First-principles data

Calculations on a neutral Sb vacancy (site 2 of 5) in Ga2Al3Sb5 in Cm (30-atom cell, from the pure elements) with r2SCAN meta-GGA yield a formation energy of 3.92 eV.
Calculations on the point defect Zr_Ti^{×} (site 2 of 2) in HfZrTi2O8 in P2 (24-atom simulation cell, with respect to the elemental phases) with DFT (PBE) (remark: doubtful: it includes the strain energy of another functional's geometry) yield a formation energy of -1.03 eV.
Calculations on the point defect v_S^{×} (site 2 of 2) in ordered ZnSe0.5S0.5 in P3m1 (32-atom simulation cell, with respect to the elemental phases) with PET-OMat-S (machine-learned potential) yield a formation energy of 3.53 eV.
With DFT-LDA, we obtain for the point defect v_C^{×} (next to 6 Zr) in Zr3MoC4 in R-3m (32-atom simulation cell, with respect to the elemental phases) (remark: doubtful: it includes the strain energy of another functional's geometry) a formation energy of 1.05 eV.
Calculations on the point defect H_i^{×} in NiAl in R-3m (Al-rich limit, 32-atom supercell under +1.6% (0001) biaxial strain ({111} of the parent cubic lattice)) with MACE-MPA-0 (machine-learned potential) yield a formation energy of 0.21 eV.
With r2SCAN meta-GGA, we obtain for the point defect v_Ti^{×} in ordered Zr0.5Ti0.5N in R-3m (32-atom simulation cell, with respect to the elemental phases) a formation energy of 3.53 eV.
Calculations on a neutral Cd vacancy in defect chalcopyrite CdGa2S4 in I-4 (35-atom cell, from the pure elements) with PBE+D3 (remark: doubtful: it includes the strain energy of another functional's geometry) yield a formation energy of 4.18 eV.
With DFT (PBE), we obtain for a neutral Li vacancy in LiAg3O2 in Ibam (24-atom cell, from the pure elements) a formation energy of 3.42 eV.
Calculations on the point defect N_i^{×} in NaLiCr2O4 in P-1 (32-atom simulation cell, with respect to the elemental phases) with DFT (PBE) yield a formation energy of 3.54 eV.
With DFT (PBE), we obtain for the point defect v_Zr^{×} in ordered Hf0.5Zr0.5O2 in P-4m2 (24-atom simulation cell, with respect to the elemental phases) a formation energy of 15.92 eV.
Calculations on the point defect Al_As^{×} (3-fold site) in AlB3P2As2 in R3m (32-atom simulation cell, with respect to the elemental phases) with PET-OMat-S (machine-learned potential) yield a formation energy of 2.30 eV.
Calculations on a neutral Si-on-Os antisite (13-fold site) in OsSi in R3 (under +1% of biaxial strain in the (111) plane, 32-atom cell, Si-rich) with DFT (PBEsol) yield a formation energy of 1.38 eV.